At the r²SCAN level, Mg5Rh2Ag (space group Pbam, No. 55) shows a width of the hyperbolic frequency range of 0.00 eV and a mean ε2 over 800–2500 nm (interband only, no Drude term) of 33.
According to r2SCAN with spin–orbit coupling, K3AgCr2O8 (space group P-3m1, No. 164) has a VB spin splitting of 0.00 meV, a k-linear spin-splitting coefficient of the valence band of 0.00 eV Å, a spin-orbit-induced spin splitting in the conduction band of 0.00 meV and a spin-splitting parameter α of the conduction band of 0.00 eV Å.
According to r²SCAN, La2Ru5B4 (space group Fmmm, No. 69) has a density of states at the Fermi energy of 0.61 per eV per atom.
At the r²SCAN level, Ta2PtAl (space group P4mm, No. 99) shows a Bader partial charge averaged over Ta sites of 0.21 e, a Bader partial charge averaged over Pt sites of -1.72 e and a Bader partial charge averaged over Al sites of 1.30 e.
At the r²SCAN level, Y3PdO (space group Cmcm, No. 63) shows a volume of 20.8 Å3/atom.
At the r²SCAN level, PaTiO4 (space group P2/c, No. 13) shows a volume of 12.0 Å3/atom.
According to r2SCAN+U, Cu5Cr2O2(PO4)4 (space group C2/m, No. 12) has a Curie temp. of 24 K, a mean-field transition temperature TMF of 126 K, a Curie-Weiss temperature θCW of -88 K and a magnon bandwidth of 44 meV.
At the r2SCAN+rVV10 level, K2Na2NpS4 (space group C2/m, No. 12) shows a formation enthalpy of -1.55 eV/atom.
At the r2SCAN+U level, ZnNiAu2O6 (space group C2/c, No. 15) shows a zinc 3d occupation number per atom of 9.9, an occupied Zn 3d band centre relative to EF of -4.98 eV, a nickel 3d occupation number per atom of 8.1, an occupied Ni 3d band centre relative to EF of -3.27 eV, a gold 5d occupation number per atom of 8.6 and an occupied Au 5d band centre relative to EF of -4.39 eV.
According to r2SCAN+U, Sr2Co(SeO3)2Cl2 (space group P2_1/c, No. 14) has a Bader partial charge averaged over Sr sites of 1.69 e, a Bader partial charge averaged over Co sites of 1.40 e, a Bader partial charge averaged over Se sites of 2.03 e, a Bader partial charge averaged over Cl sites of -0.77 e and a Bader partial charge averaged over O sites of -1.21 e.
According to r2SCAN+rVV10, Ge5F12 (space group P2_1/c, No. 14) has a single-crystal elastic constant C44 of 13.1 GPa, a single-crystal elastic constant C55 of 19.3 GPa, a single-crystal elastic constant C66 of 20.1 GPa, a single-crystal elastic constant C15 of 10.8 GPa, a single-crystal elastic constant C25 of 1.4 GPa and a single-crystal elastic constant C35 of -7.2 GPa.
According to r²SCAN, YSc2PdO (space group P4/mmm, No. 123) has an oxygen 2p occupation number per atom of 4.9 and an occupied O 2p band centre relative to EF of -6.97 eV.
According to r²SCAN, Sc2Co5SnSi2 (space group P4/mbm) has a N(EF) with SOC of 0.33 per eV per atom.
According to r2SCAN+rVV10, C6H4BaN2O5 (space group P-1) has an electron effective mass m* of 7.10 m_0.
At the r²SCAN level, Ca8RhAg2 (space group C2/m, No. 12) shows a Drude plasma frequency of 3.14 eV, a r.m.s. Fermi speed of 3.74 ×10⁵ m/s, a λ × ρ0 of 20.4 ×10⁻¹⁶ Ω m², a plasma frequency along the direction where it is lowest of 2.81 eV, a max. plasma freq. of 3.30 eV and a product of resistivity and electron mean free path along the most favourable axis of 18.6 ×10⁻¹⁶ Ω m².
At the r²SCAN level, CaPdGa2Ge (space group I4mm, No. 107) shows a volume of 19.1 Å3/atom.
According to r²SCAN, Sc2Mn3Co (space group Cmcm, No. 63) has a Drude plasma frequency of 2.24 eV, a r.m.s. Fermi speed of 2.18 ×10⁵ m/s, a λ × ρ0 of 23.5 ×10⁻¹⁶ Ω m², a plasma frequency along the direction where it is lowest of 2.14 eV, a max. plasma freq. of 2.33 eV and a product of resistivity and electron mean free path along the most favourable axis of 22.2 ×10⁻¹⁶ Ω m².
At the r²SCAN level, Ti5PdPt2 (space group P-4m2) shows a density of states at the Fermi energy of 0.74 per eV per atom.
According to r²SCAN, ErTmO2S (space group P3m1, No. 156) has an effective hole mass parallel to the ab plane of 0.73 m_0 and a mh* (∥ c) of 6.1 m_0.
According to r²SCAN, Zn2P2O7 (zinc pyrophosphate) (space group C2, No. 5) has a zinc 3d occupation number per atom of 9.9, a barycentre of the filled part of the Zn 3d band referenced to the valence band edge Ev of -3.95 eV, a phosphorus 3p occupation number per atom of 1.1, a barycentre of the filled part of the P 3p band referenced to the valence band edge Ev of -5.34 eV, an oxygen 2p occupation number per atom of 5.1 and a barycentre of the filled part of the O 2p band referenced to the valence band edge Ev of -3.04 eV.
According to r²SCAN, Ta2MnCoIr2Zn2 (space group P-4m2, No. 115) has a formation enthalpy of -0.41 eV/atom.
According to r²SCAN, LiAl(PO4)F (space group P-1) has a theoretical smallest valence-to-conduction band separation at the same k-point of 7.02 eV.
At the r²SCAN level, the 197Au nuclear gamma resonance (NGR) spectrum of AgAuBi (space group F-43m, No. 216) shows a ΔEQ(Au) of 0.00 mm/s.
According to r²SCAN, PbGaF5 (space group I4/m, No. 87) has an electron effective mass for density of states calculations of 0.76 m_0, a conduction-band effective DOS at 300 K of 1.7e+19 cm^-3, an energy separation to the next conduction band of 0.26 eV, a valence-band hole effective mass of 4.4 m_0, a density of states effective mass of holes of 11 m_0 and a valence-band effective DOS at 300 K of 8.9e+20 cm^-3.